Calculated properties

formula; space group; case; method; net spin on the atom (in its Voronoi cell) [electrons]
diamond cubic Si; Fd-3m; Al on Si's site next to Al on Si's site, charge -1, spin 1/2, about D3d symmetry, nucleus: Si with 4 Si at 2.36 Å, 4.37 Å from the atom with the most spin, mean of 6 alike; DD-PBE0 on HSE06 geometries; 0.000
4H-SiC; P63mc; P on Si's site next to interstitial C, 4H polytype, charge +1, spin 1, on the hexagonal site of Si, about Cs symmetry, nucleus: C with 1 P at 1.82 Å and 3 Si at 1.92 to 1.94 Å, 3.3 Å from the atom with the most spin, mean of 2 alike; r²SCAN on HSE06 geometries; 0.033